formula; system; theory; remark; result
bare W(110) surface; "reaction Hf(MeCp)2Me2 → Hf(MeCp)Me2* + MeCp* (Hf(MeCp)2Me2 = dimethylbis(methylcyclopentadienyl)hafnium) at a full inhibitor layer of acetic acid (bound by AcOH → C2H3O2* + ½ H2; 7.4 per nm²), less one molecule per cell,, A = 1.48 nm² per cell"; rev-vdW-DF2//r²SCAN+rVV10; "not checked against measurements; a surface atom is drawn up, over an unknown barrier; from a constrained structure, not a true saddle; its electronic state is in doubt; the inhibitors move aside, over an unknown barrier"; transition-state energy relative to the adsorbed state 6.88 eV
bare TiN(100) slab; "MoCl5 adsorbed on a full inhibitor layer of octylphosphonic acid (bound by OctPO3H2 → PC8H18O3* + ½ H2; 5.0 per nm²), less one molecule per cell,, A = 1.78 nm² per cell"; transition-state theory on rev-vdW-DF2//r²SCAN+rVV10; "not checked against measurements; each molecule is taken to wait as the bound ion; the adsorbed precursor is ionized, so this holds only at about one per cell; with estimated vibrations"; "activation energy for molecular desorption from the Arrhenius equation at 400 °C 1.11 eV; common logarithm of k_des in s⁻¹ for the molecularly adsorbed species leaving intact at 250 °C 6.2; common logarithm of k_des in s⁻¹ for the molecularly adsorbed species leaving intact at 400 °C 8.6; common logarithm of k_des in s⁻¹ for the molecularly adsorbed species leaving intact at 550 °C 10.1"